Calculated properties

HSE06 (relaxed in HSE06) gives oxygen interstitial in low-density a-InGaZnO4 with a density of 5.53 g cm⁻³ (at a site where it rests at charge 0 as a peroxide ion, with O bonded to Zn at 2.06 Å, Ga at 2.28 Å, In at 2.38 Å, and O bonded to Zn at 2.01 Å, In at 2.19 Å) (remark: a learned potential made the glass; not checked against measurements, and a related check on crystals missed; one site in one model) a (-1/0) defect level below the bottom of the conduction band of 0.85 eV, a (-2/-1) defect level below the bottom of the conduction band of 0.96 eV, a (-2/0) defect level above the top of the valence band of 1.80 eV, a (-1/0) defect level above the top of the valence band of 1.85 eV and a (-2/-1) defect level above the top of the valence band of 1.74 eV.
r2SCAN+rVV10 + spin-orbit coupling gives substitutional point defect Nb_N in an unsupported h-BN monolayer (remark: the same atoms are lower as another defect; the conduction band edge is a weakly bound state; such values missed their lab check) a (0/+1) defect level below the bottom of the conduction band of 4.00 eV and a (-1/0) defect level below the bottom of the conduction band of 1.47 eV.
HSE06 gives interstitial O in amorphous In-Ga-Zn oxide (In:Ga:Zn = 2:1:2) (at a site where it rests at charge 0 as a peroxide ion, with O bonded to Ga at 1.97 Å, In at 2.24 Å, and O bonded to Zn at 1.98 Å, Zn at 2.00 Å, Zn at 2.43 Å) (remark: a learned potential made the glass; not checked against measurements, and a related check on crystals missed; a single hole may be bound too weakly; one site in one model; a lower form exists; includes a lasting rearrangement of the glass) a (-2/-1) defect level below the bottom of the conduction band of 1.25 eV and a (-2/-1) defect level above the top of the valence band of 0.99 eV.
DD-RSH-CAM predicts that a Ga-for-Mo substitution in molybdenite (MoS2) (No. 194) (remark: a lower state may be missing; this method missed its lab check) has a (-2/-1) defect level below the bottom of the conduction band of 0.47 eV.
HSE06 (relaxed in HSE06) gives interstitial O in amorphous In-Zn oxide (In:Zn = 5:1) (at a site where it rests at charge 0 as a peroxide ion, with O bonded to In at 2.31 Å, In at 2.36 Å, In at 2.42 Å, and O bonded to Zn at 2.06 Å, In at 2.20 Å, In at 2.39 Å) (remark: a learned potential made the glass; not checked against measurements, and a related check on crystals missed; one site in one model; a lower form of another sort isn't counted) a (-1/0) defect level below the bottom of the conduction band of -0.22 eV and a (-2/-1) defect level below the bottom of the conduction band of 0.89 eV.
r2SCAN gives N on O's site in amorphous Ga-Zn oxide (Ga:Zn = 1:2) (at an O site originally bonded to Ga at 1.86 Å, Ga at 1.88 Å, Zn at 1.96 Å) (remark: a learned potential made the glass; not checked against measurements, and a related check on crystals missed; a single hole may be bound too weakly; one site in one model) a (0/+1) defect level below the bottom of the conduction band of 1.47 eV, a (-1/0) defect level below the bottom of the conduction band of 0.83 eV, a (0/+1) defect level above the top of the valence band of 0.09 eV and a (-1/0) defect level above the top of the valence band of 0.73 eV.
HISS predicts that interstitial H in amorphous In-Ga-Sn oxide (In:Ga:Sn = 1:1:1) (mean over sites) (remark: a learned potential made the glass; not checked against measurements; some of its traps are shallow in r2SCAN, and may ionise in a larger cell) has a (-1/+1) defect level below the bottom of the conduction band of -0.36 eV and an E_c − E(+1/-1), both charge states taken after any downhill hop of -0.37 eV.
r2SCAN predicts that interstitial O in amorphous In-Ga oxide (In:Ga = 2:1) (at a site where it rests at charge 0 as a peroxide ion, with O bonded to Ga at 2.07 Å, In at 2.31 Å, In at 2.55 Å, and O bonded to In at 2.14 Å, In at 2.19 Å) (remark: a learned potential made the glass; not checked against measurements, and a related check on crystals missed; a single hole may be bound too weakly; one site in one model) has a (-1/0) defect level below the bottom of the conduction band of 0.53 eV and a (-1/0) defect level above the top of the valence band of 0.91 eV.
r2SCAN gives nitrogen incorporated in place of oxygen in an amorphous oxide of In, Ga and Zn in the atomic ratio 2:3:1 (3-fold O site, pre-defect distances 1.81/1.87 Å to Ga and 2.25 Å to In) (remark: a learned potential made the glass; not checked against measurements, and a related check on crystals missed; a single hole may be bound too weakly; one site in one model) a (0/+1) defect level below the bottom of the conduction band of 0.43 eV and a (0/+1) defect level above the top of the valence band of 1.06 eV.
DD-PBE0 gives fluorine incorporated in place of oxygen in an amorphous oxide of In, Ga and Zn in the atomic ratio 10:1:1 (O site, original bond lengths 2.03 Å (Zn) and 2.13, 2.16, 2.37 Å (In)) (remark: a learned potential made the glass; not checked against measurements; one site in one model; one of its charges may have a lower form; includes a lasting rearrangement of the glass) a (-1/+1) defect level below the bottom of the conduction band of -0.46 eV.
HISS predicts that the Cl_O defect in a-Ga-Zn-O (Ga/Zn = 5/1) (average over sites) (remark: a learned potential made the glass; not checked against measurements) has a (-1/+1) defect level below the bottom of the conduction band of 0.31 eV.
DD-PBE0 predicts that V_O in a-In-Ga-Zn-O (In:Ga:Zn = 3:1:1) (sample-averaged) (remark: a learned potential made the glass; not checked against measurements; some of its traps are shallow in r2SCAN, and may ionise in a larger cell) has an E_CBM − ε(+2/0), each charge state in its own ground-state site of -0.11 eV.
HISS gives interstitial hydrogen in amorphous indium germanium oxide (In:Ge = 5:1) (155-atom cell, configuration 3) (remark: a learned potential made the glass; not checked against measurements) a conduction band minimum minus the (+1/-1) transition level from the lowest formation energy over sites in each charge state (only the hydride included for -1) of -0.73 eV and an E_CBM − ε(+1/-1), each charge state in its own ground-state site of -0.41 eV.
r2SCAN gives oxygen vacancy in amorphous In–Ga–O (In:Ga = 1:1) (average over sites) (remark: a learned potential made the glass; not checked against measurements; the RPA puts such levels lower in energy; some of its traps are shallow in r2SCAN, and may ionise in a larger cell) a (0/+2) defect level below the bottom of the conduction band of -0.48 eV.
HSE06 gives the H interstitial in B-Nb2O5 (remark: a lower state may be missing; the host's gap is unsure; not checked against measurements) a (0/+1) defect level below the bottom of the conduction band of 0.44 eV.
HSE06 predicts that an Y-for-Sb substitution in antimonselite (Sb2Se3) (at the 4c position, 6 × Se at ⟨d⟩ = 2.95 Å) (remark: the carriers may be the host's own; a charge may not be stable) has a (-2/0) defect level below the bottom of the conduction band of 0.07 eV.
r2SCAN predicts that the N_O defect in a-In-Zn-O (In/Zn = 1/5) (O site, first shell in the undefected cell: 2 Zn at 2.08, 2.08 Å + 2 In at 2.20, 2.31 Å) (remark: a learned potential made the glass; not checked against measurements, and a related check on crystals missed; the RPA puts such levels lower in energy; one site in one model; includes a lasting rearrangement of the glass) has a (-1/+1) defect level below the bottom of the conduction band of 0.43 eV.
DD-PBE0 gives the N_O defect in a-Ga-Zn-O (Ga/Zn = 2/1) (3-fold O site, pre-defect distances 1.83/1.84 Å to Ga and 2.02 Å to Zn) (remark: a learned potential made the glass; not checked against measurements, and a related check on crystals missed; one site in one model) a (-1/+1) defect level below the bottom of the conduction band of 1.89 eV and a (-1/+1) defect level above the top of the valence band of 2.61 eV.
HISS gives interstitial hydrogen in amorphous indium niobium oxide (In:Nb = 5:1) (average over sites) (remark: a learned potential made the glass; not checked against measurements; single trapped electrons weren't searched, and may be lower in hybrids) a thermodynamic transition level (+1/-1) below E_C (only the hydride considered at q = -1) of -0.46 eV.
HSE06 predicts that V_O in a-In-Ga-Sn-O (In:Ga:Sn = 4:1:1) (average over sites) (remark: a learned potential made the glass; not checked against measurements; the RPA puts such levels lower in energy; leaves out sites that trap nothing, so probably too deep for the whole film; some of its traps are shallow in r2SCAN, and may ionise in a larger cell) has a (0/+2) defect level below the bottom of the conduction band of -0.54 eV, an E_c − E(+2/0), both charge states taken after any downhill hop of -0.79 eV and a depth of the +2/0 charge-transition level below the conduction-band minimum, same site for both charge states of -0.29 eV.
HSE06 gives interstitial oxygen in amorphous indium zinc oxide (In:Zn = 1:3) (at a site where it relaxes in charge state 0 to a peroxide ion, with O–Zn bonds of 1.98, 2.04 and 2.42 Å on one O and 1.98 and 2.04 Å on the other) (remark: a learned potential made the glass; not checked against measurements, and a related check on crystals missed; a single hole may be bound too weakly; one site in one model; includes a lasting rearrangement of the glass) a (-1/0) defect level below the bottom of the conduction band of 0.01 eV and a (-1/0) defect level above the top of the valence band of 2.07 eV.
r2SCAN predicts that H_i in a-SnO2 (average over sites) (remark: a learned potential made the glass; not checked against measurements; the RPA puts such levels lower in energy) has a thermodynamic transition level (+1/-1) below E_C (only the hydride considered at q = -1) of -1.62 eV.
HSE06 (relaxed in HSE06) gives interstitial hydrogen in amorphous indium silicon oxide (In:Si = 5:1) (155-atom cell, configuration 3) (remark: a learned potential made the glass; not checked against measurements; the RPA puts such levels lower in energy) a conduction band minimum minus the (+1/-1) transition level from the lowest formation energy over sites in each charge state (only the hydride included for -1) of -0.74 eV and an E_CBM − ε(+1/-1), each charge state in its own ground-state site of -0.36 eV.
HSE06 (relaxed in HSE06) predicts that fluorine incorporated in place of oxygen in an amorphous oxide of In, Ga and Zn in the atomic ratio 5:1:3 (originally fourfold-coordinated O site, 1.99 Å to Zn, 2.08 Å to In, 2.12 Å to Zn, 2.19 Å to In) (remark: a learned potential made the glass; not checked against measurements; one site in one model; one of its charges may have a lower form; may include the glass's own relaxation) has a (-1/+1) defect level below the bottom of the conduction band of -0.82 eV.
HISS gives interstitial H in amorphous In-Sn-Zn oxide (In:Sn:Zn = 1:1:1) (150-atom sample no. 2) (remark: a learned potential made the glass; not checked against measurements) a conduction band minimum minus the (+1/-1) transition level from the lowest formation energy over sites in each charge state (only the hydride included for -1) of -0.98 eV and an E_CBM − ε(+1/-1), each charge state in its own ground-state site of -0.56 eV.
HSE06 predicts that O_i in a-In-Ga-Zn-O (In:Ga:Zn = 1:3:2) (at a site where it rests at charge 0 as a peroxide ion, with O bonded to Ga at 1.94 Å, Ga at 2.12 Å, and O bonded to Zn at 2.02 Å, Ga at 2.16 Å, Zn at 2.19 Å) (remark: a learned potential made the glass; not checked against measurements, and a related check on crystals missed; the RPA puts such levels lower in energy; one site in one model) has a (-2/0) defect level below the bottom of the conduction band of 1.72 eV.
HSE06 gives an interstitial O2 molecule in a-InGaO with In:Ga = 3:1 (mean over sites beside voids) (remark: a learned potential made the glass; not checked against measurements, and a related check on crystals missed) a (-2/0) defect level below the bottom of the conduction band of 0.40 eV, a (-1/0) defect level below the bottom of the conduction band of 0.58 eV and a (-2/-1) defect level below the bottom of the conduction band of 0.23 eV.
HSE06 predicts that a Si-for-F substitution in trigonal YOF (remark: the host's gap may be too narrow) has a (-1/0) defect level below the bottom of the conduction band of 1.80 eV.
r2SCAN gives interstitial hydrogen in amorphous tin zinc oxide (Sn:Zn = 1:2) (average over sites) (remark: a learned potential made the glass; not checked against measurements; the RPA puts such levels lower in energy; some of its traps are shallow in r2SCAN, and may ionise in a larger cell) a (-1/+1) defect level below the bottom of the conduction band of -0.73 eV, an E_c − E(+1/-1), both charge states taken after any downhill hop of -0.75 eV and a thermodynamic transition level (+1/-1) below E_C (only the hydride considered at q = -1) of -1.02 eV.
HSE06 (relaxed in HSE06) predicts that fluorine incorporated in place of oxygen in an amorphous oxide of In, Ga and Zn in the atomic ratio 1:2:1 (fourfold oxygen site, bonds of 1.95 and 1.98 Å to Ga, 2.03 Å to Zn and 2.16 Å to In before defect formation) (remark: a learned potential made the glass; not checked against measurements; one site in one model; one of its charges may have a lower form; the ion has left its site, so it's more like an interstitial near a neutral vacancy) has a (-1/+1) defect level below the bottom of the conduction band of -0.78 eV.
HSE06 (relaxed in HSE06) gives H_i in a-In-Sn-Zn-O (In:Sn:Zn = 4:1:1) (150-atom cell, configuration 1) (remark: a learned potential made the glass; not checked against measurements; the RPA puts such levels lower in energy) a conduction band minimum minus the (+1/-1) transition level from the lowest formation energy over sites in each charge state (only the hydride included for -1) of -1.17 eV and an E_CBM − ε(+1/-1), each charge state in its own ground-state site of -0.80 eV.
HSE06 gives interstitial Ti in ferroelectric LiTaO3 (R3c) (remark: a lower state may be missing; the guest may have taken a host atom's site; less sure for a partly filled d or f shell; a charge may not be stable; the host's gap is unsure; this method missed its lab check) a (+1/+2) defect level below the bottom of the conduction band of 0.49 eV.